Computed values

Compound & Space group & Theory & Result \\
\hline
YMg$_2$ & I4/mmm & revTPSS & density of states within about 0.2 eV of the Fermi level 0.968 states/eV per atom; mean Fermi velocity 4.158 10⁵ m/s \\
CdZr$_5$ & P4/mmm & HSE06 & density of states within about 0.2 eV of the Fermi level 0.927 states/eV per atom \\
PbPtAsO$_6$ & P312 & BLYP & density of states within about 0.2 eV of the Fermi level 0.684 states/eV per atom; shear modulus (Hill average) 43.89 GPa; Young's modulus (Hill average) 111.4 GPa; elastic constant C11 207.6 GPa; elastic constant C12 95.57 GPa; elastic constant C13 43.80 GPa \\
cubic perovskite MgCsCl$_3$ & - & PET-OMAD-S (machine-learned potential) & formation energy -2.00 eV per atom \\